Calculated properties

According to r2SCAN, Sr7Co2O11 [I4/mmm] (remark: the magnetic order is undecided) has a net magnetization of 0.2 Bohr magnetons per atom.

At the r2SCANh level, AgZn2InS4 [I-4] shows a net magnetization of 0.0 Bohr magnetons per atom.

According to r2SCAN+rVV10, Rb2NiBr6 [P21/m] has a net magnetization of 0.0 Bohr magnetons per atom.

According to PBE, TiMnP [Pnma] has a net magnetization of 0.6 Bohr magnetons per atom.

At the r2SCANh level, hexagonal Li2O2 shows a net magnetization of 0.0 Bohr magnetons per atom.

At the r2SCAN+D4 level, HS2O3Cl3 [P1] shows a net magnetization of 0.0 Bohr magnetons per atom.

At the PBE level, Ga2BiSb [R3m] shows a net magnetization of 0.0 Bohr magnetons per atom.

According to r2SCAN+D4, AlOF [Pmmn] has a net magnetization of 0.0 Bohr magnetons per atom.

At the r2SCAN+rVV10 level, Ga2(NH2)F5 [P1] shows a net magnetization of 0.0 Bohr magnetons per atom.

According to r2SCAN, Ta2Ni9Zn [P-3m1] has a net magnetization of 0.0 Bohr magnetons per atom.

According to r2SCAN+rVV10, Ca3BiS3Br3 [R-3m] has a net magnetization of 0.0 Bohr magnetons per atom.

At the r2SCANh level, CuMnO(PO4) [C2/c] shows a net magnetization of 0.4 Bohr magnetons per atom.

At the r2SCAN+U level, CaCrRhO4 [Imma] (remark: the magnetic order is undecided) shows a net magnetization of 0.4 Bohr magnetons per atom.

According to r2SCAN, ZrRh3B [Pm-3m] has a net magnetization of 0.0 Bohr magnetons per atom.

According to r2SCAN, La3CoN5 [I4/mcm] has a net magnetization of 0.1 Bohr magnetons per atom.

At the r2SCAN level, Na2ZnCo2O5 [Cm] shows a net magnetization of 0.0 Bohr magnetons per atom.

According to r2SCAN+rVV10, CoVO2(OH)2 [P21] has a net magnetization of 0.0 Bohr magnetons per atom.

At the r2SCAN level, Mo3Zn [Pm-3n] shows a net magnetization of 0.0 Bohr magnetons per atom.

At the r2SCAN+rVV10 level, CsAgPdBr6 [F-43m] shows a net magnetization of 0.0 Bohr magnetons per atom.

According to r2SCAN, Ta3Re2GeSi2 [Cmcm] has a net magnetization of 0.0 Bohr magnetons per atom.

According to HSE06, KLiZnO2 [I-4m2] has a net magnetization of 0.0 Bohr magnetons per atom.

At the r2SCAN level, CaMnTeO6 [P312] shows a net magnetization of 0.0 Bohr magnetons per atom.

At the r2SCAN level, Hg6Si2O7 [C2/m] shows a net magnetization of 0.0 Bohr magnetons per atom.

At the r2SCAN+rVV10 level, YC2O4Cl3 [C2/m] shows a net magnetization of 0.0 Bohr magnetons per atom.